DFT results

Pb₂O₃ [R3̄], n-type carriers
functional: r2SCAN + spin-orbit coupling
Seebeck coefficient at 900 K (doping 1e+18 per cm³): -680 μV/K
Seebeck coefficient at 900 K (doping 1e+19 per cm³): -482 μV/K
Seebeck coefficient at 900 K (doping 1e+20 per cm³): -287 μV/K
Seebeck coefficient at 900 K (doping 1e+21 per cm³): -118 μV/K

CaBi₆O₄(PO₄)₄ [P1̄]
functional: r²SCAN
calculated least direct gap with spin-orbit coupling: 3.67 eV

NaLiY₂F₈ [Cmcm], p-type transport
functional: HSE06 + spin-orbit coupling
Seebeck coefficient at 300 K (doping 1e+18 per cm³): 703 μV/K
Seebeck coefficient at 300 K (doping 1e+19 per cm³): 505 μV/K
Seebeck coefficient at 300 K (doping 1e+20 per cm³): 312 μV/K
Seebeck coefficient at 300 K (doping 1e+21 per cm³): 146 μV/K

Ca₃CoScO₆ [R3̄c], p-type transport
functional: r2SCAN+U + spin-orbit coupling
highest power factor over relaxation time (300 K): 6.5 ×10¹⁰ W/(m K² s)
highest power factor over relaxation time (600 K): 14 ×10¹⁰ W/(m K² s)
highest power factor over relaxation time (900 K): 17 ×10¹⁰ W/(m K² s)